1. (100) Np<sub>2</sub>Ni<sub>2</sub>In surface (P4/mbm, #127), 7.0 Å slab: vdW-DF2 (remark: not the ground state) electron work function 3.55 eV
2. MgYPdAu (F-43m), (110) surface, 11.9 Å film: optB86b-vdW density of states N(E) averaged over approximately E<sub>F</sub> ± 0.2 eV 0.627 states/eV per atom
3. Ba<sub>2</sub>Mg<sub>4</sub>Sn<sub>3</sub>Sb (P-4m2, #115), Bi incorporated on the Sb sublattice (BiSb), 1-in-4 replacement: PET-MAD-S 1.6 (machine-learned potential) substitutional energy 0.27 eV
4. Sr<sub>2</sub>AuZn<sub>5</sub> (P2<sub>1</sub>/m, #11), Li incorporated on the Au sublattice (LiAu), 1-in-4 replacement: GGA-PBEsol density of states N(E) averaged over approximately E<sub>F</sub> ± 0.4 eV 0.534 states/eV per atom
5. (001) BiGaO<sub>3</sub> surface (P2<sub>1</sub>/c, #14), 15.1 Å slab: HISS+SOC ionization potential (IP) 6.87 eV
6. Sr<sub>2</sub>PtNiO<sub>6</sub> (R-3, #148), neutral missing Sr atom (VSr), 40-site supercell, all Δμ = 0 relative to the elemental phases: optPBE-vdW (remark: doubtful: it includes the strain energy of another functional's geometry) defect formation energy 7.90 eV
7. ordered AuBr<sub>0.5</sub>I<sub>0.5</sub> (P4<sub>2</sub>cm, #101), 2D slab, 1 monolayer: optB88-vdW conduction-band effective mass 1.14 m_e
8. VRh7 (Fm-3m), neutral Rh vacancy (next to 10 Rh and 2 V), 32-atom cell, Rh-rich: PET-OMat-S (machine-learned potential) defect formation energy 2.12 eV
9. (100) SrRhCoAs<sub>2</sub> surface (I-4m2, #119), 7.8 Å slab: HSE06 hybrid DFT (remark: doubtful: it includes the strain energy of another functional's geometry) surface formation energy 0.88 J/m²
10. MnTe<sub>2</sub> (P-3m1, #164), 2D slab, 1 monolayer: HSEsol max. atomic spin moment m<sub>s</sub> 3.947 Bohr magnetons
11. LaMnSbO<sub>6</sub> (P312, #149): HSE06 hybrid DFT conduction-band effective mass 1.83 m_e
12. Mg<sub>2</sub>MoInO<sub>6</sub> (R3, #146), Li incorporated on the Mg sublattice (LiMg) (site 1 of 2), 1-in-8 replacement: PBE0-1/3 calculated E<sub>LUMO</sub> − E<sub>HOMO</sub> 3.316 eV, total magnetic moment per cell 3 Bohr magnetons, max. atomic spin moment m<sub>s</sub> 0.556 Bohr magnetons
13. Cs3KIn6 (I-4m2): GGA-PBEsol Debye temperature derived from elastic moduli 146.1 K
14. Mg<sub>8</sub>C<sub>8</sub>GeN<sub>15</sub> (P1, #1), middle dopant–dopant configuration: GGA-PBEsol calculated largest gap near E<sub>F</sub> 1.234 eV, calculated E<sub>LUMO</sub> − E<sub>HOMO</sub> 1.234 eV
15. (100) BaZnO<sub>2</sub> surface (Pnma, #62), 11.9 Å slab: HISS+SOC electron affinity 1.42 eV
16. Y<sub>8</sub>Bi<sub>3</sub>SbTe<sub>4</sub> (R-3m, #166), Br incorporated on the Te sublattice (BrTe) (site 1 of 2), 1-in-8 replacement: GGA-PBEsol substitutional energy 0.62 eV
17. (001) ordered Cd<sub>0.8</sub>Hg<sub>0.2</sub>O surface (I4/m, #87), 4.7 Å slab: GGA-PBEsol surface formation energy 0.65 J/m²
18. SrPdSi3 (I4mm), (100) surface, 10.7 Å film: GGA-PBEsol electron work function 3.77 eV
19. La<sub>2</sub>WN<sub>4</sub> (Fddd, #70): HSE06 hybrid DFT unit cell dimension a 6.751 Å, unit cell dimension b 10.67 Å, lattice parameter c 13.17 Å, calculated density 7.251 g/cm3, average nearest-neighbor distance 2.038 Å, closest atom–atom distance 1.861 Å
20. MgTi<sub>2</sub>Sn (P4/mmm, #123), In incorporated on the Mg sublattice (InMg), 1-in-8 replacement: DFT-LDA density of states N(E) averaged over approximately E<sub>F</sub> ± 0.4 eV 1.040 states/eV per atom
21. GaAl<sub>5</sub>As<sub>4</sub>Sb<sub>2</sub> (P3m1, #156), neutral missing Sb atom (VSb) (site 1 of 2), 48-site supercell, all Δμ = 0 relative to the elemental phases: GGA-PBEsol (remark: doubtful) defect formation energy 2.69 eV
22. Ca3EuP2Br2 (Pm): r2SCAN meta-GGA max. atomic spin moment m<sub>s</sub> 6.554 Bohr magnetons, ΔE<sub>mix</sub> vs. R-3m Eu<sub>2</sub>PBr and R-3m Ca<sub>2</sub>PBr 7.207 meV atom⁻¹
23. Bi3SbTe2 (C2/c), (010) surface, 20.9 Å film: HSE06 hybrid DFT density of states N(E) averaged over approximately E<sub>F</sub> ± 0.2 eV 0.444 states/eV per atom
24. ZrScPd<sub>16</sub> (C2/m, #12): GGA-PBEsol density of states N(E) averaged over approximately E<sub>F</sub> ± 0.4 eV 0.948 states/eV per atom, ΔE<sub>mix</sub> vs. I4/mmm ScPd<sub>8</sub> and I4/mmm ZrPd<sub>8</sub> -0.078 meV atom⁻¹
25. NiCu<sub>7</sub> (P2/m, #10), neutral missing Cu atom (VCu) (site 4 of 5), 32-atom host supercell: HSE03 density of states N(E) averaged over approximately E<sub>F</sub> ± 0.4 eV 0.303 states/eV per atom
26. Pd<sub>6</sub>SnTe<sub>2</sub> (Cm, #8), Ti incorporated on the Sn sublattice (TiSn), 1-in-4 replacement: N12 density of states N(E) averaged over approximately E<sub>F</sub> ± 0.4 eV 0.475 states/eV per atom
27. TiNi7 (P-6m2): r2SCAN meta-GGA density of states N(E) averaged over approximately E<sub>F</sub> ± 0.4 eV 1.107 states/eV per atom, electron spin polarization in an energy window around E<sub>F</sub> -54.86 %, max. atomic spin moment m<sub>s</sub> 0.676 Bohr magnetons
28. LaLu<sub>2</sub>TaO<sub>7</sub> (Cmcm, #63), Nb incorporated on the Ta sublattice (NbTa), 1-in-4 replacement: HISS calculated largest gap near E<sub>F</sub> 5.545 eV, calculated E<sub>LUMO</sub> − E<sub>HOMO</sub> 5.545 eV
29. CdAs2 (P41212), (001) surface, 10.3 Å film: r2SCAN meta-GGA electron affinity 3.39 eV
30. AlGeO<sub>3</sub> (P-31m, #162): MS-PBEl (remark: doubtful: it includes the strain energy of another functional's geometry) E<sub>f</sub> -2.25 eV/atom
31. (11-20) InAl<sub>3</sub>PAs<sub>3</sub> surface (P3m1, #156), 6.1 Å slab: DFT-LDA electron affinity 4.53 eV
32. Hf<sub>4</sub>NbS<sub>10</sub> (C2/m, #12), Sb incorporated on the S sublattice (SbS) (site 3 of 5), 1-in-30 replacement: rVV10 substitutional energy 2.61 eV